Computed values

Q: What does r2SCAN molecular dynamics give for a primary knock-on silicon atom in SiC (carborundum) [P63mc] (4H stacking, 192-atom box at 0 K, recoil from one of the crystallographically distinct sites, bound to 4 carbon atoms, knock-on direction tilted about 3° from [0001] and 3° from aiming at a bonded neighbour, with the C atom 1.9 Å ahead lying 0.1 Å off the recoil line)?
A: The greatest distance of the primary recoil atom from its original site for an initial kinetic energy of 11.9 eV is 0.79 angstrom, the greatest distance of the primary recoil atom from its original site for an initial kinetic energy of 14.3 eV is 1.10 angstrom, the greatest distance of the primary recoil atom from its original site for an initial kinetic energy of 17.2 eV is 1.24 angstrom, the greatest distance of the primary recoil atom from its original site for an initial kinetic energy of 20.6 eV is 1.33 angstrom, the greatest distance of the primary recoil atom from its original site for an initial kinetic energy of 24.8 eV is 1.38 angstrom and the greatest distance of the primary recoil atom from its original site for an initial kinetic energy of 29.7 eV is 1.32 angstrom.

Task: estimate the r2SCAN molecular dynamics result for a primary knock-on tellurium atom in Sb2Te3 (diantimony tritelluride) (tetradymite structure, primary knock-on atom coordinated by 3 Sb, 140-atom simulation cell at 0 K with the r2SCAN+rVV10 lattice, Miller-Bravais recoil direction [0.93 -1 0.07 -0.01], 36° from the nearest bond direction, straight-line path passing 1.8 Å from the Sb atom 2.4 Å ahead).
Answer: greatest distance of the primary recoil atom from its original site for an initial kinetic energy of 6.91 eV 2.86 angstrom, greatest distance of the primary recoil atom from its original site for an initial kinetic energy of 7.57 eV 3.09 angstrom and greatest distance of the primary recoil atom from its original site for an initial kinetic energy of 8.29 eV 5.03 angstrom